Calculated properties

* Cd4Se3Te [R3m]: PET-OMat-S (machine-learned potential) (remark: without LO-TO splitting) highest zone-center phonon 183 cm⁻¹
* La4Te3SeS3 [No. 5]: r2SCAN (remark: without LO-TO splitting) highest zone-center phonon 281 cm⁻¹
* GaCuPdIr [No. 216], biaxial ε∥ = -1%, (001) plane: PBEsol (remark: without LO-TO splitting) highest zone-center phonon 222 cm⁻¹
* LiZrSe2 [P-3m1], +0.75% uniaxial strain along [0001]: MACE-MPA-0 (machine-learned potential) (remark: without LO-TO splitting) highest zone-center phonon 297 cm⁻¹
* La2AgCd3 [P-6m2]: PET-OMAD-S (machine-learned potential) (remark: without LO-TO splitting) highest zone-center phonon 132 cm⁻¹
* Zr6MoTi2N3 [No. 12], uniaxial [010] strain of -1%: PET-MAD-S 1.6 (machine-learned potential) (remark: without LO-TO splitting) highest zone-center phonon 685 cm⁻¹
* ScLuRb2S4 [No. 10]: PBEsol (remark: without LO-TO splitting) highest zone-center phonon 290 cm⁻¹
* Y2ZnNi3 [R-3m]: r2SCAN (remark: without LO-TO splitting) highest zone-center phonon 248 cm⁻¹
* InSrCsBr6 [No. 149], with the lattice vectors of CsSrInCl6: r2SCAN (remark: without LO-TO splitting) highest zone-center phonon 203 cm⁻¹
* δ-Al3Ni2 [P-3m1], -3% uniaxial strain along [11-20]: r2SCAN (remark: without LO-TO splitting) highest zone-center phonon 401 cm⁻¹
* Ca5TeSe4 [Immm], at 0.5 GPa: PBEsol (remark: without LO-TO splitting) highest zone-center phonon 242 cm⁻¹
* CuAu3Cl4 [No. 121], with the lattice vectors of Ag3CuCl4: PET-OMat-S (machine-learned potential) (remark: without LO-TO splitting) highest zone-center phonon 215 cm⁻¹
* anti-Ruddlesden–Popper Ca4As2O: r2SCAN (remark: without LO-TO splitting) highest zone-center phonon 438 cm⁻¹
* Al2In3N2P3 [No. 160], uniaxial [1-100] strain of +2.4%: PET-OMAD-S (machine-learned potential) (remark: without LO-TO splitting) highest zone-center phonon 689 cm⁻¹
* In2Al5As4Bi3 [R3m], +0.8% uniaxial strain along [1-100]: r2SCAN (remark: without LO-TO splitting) highest zone-center phonon 362 cm⁻¹
* γ-H4NBr [P4/nmm]: rVV10 (remark: without LO-TO splitting) highest zone-center phonon 3139 cm⁻¹; vs experimental value: H4NBr (phase II, disordered cubic (CsCl type), P-43m): highest zone-centre phonon 3135 cm⁻¹ (single crystal, 300 K, F2 N-H stretch (nu3), highest Raman-active fundamental, Raman scattering)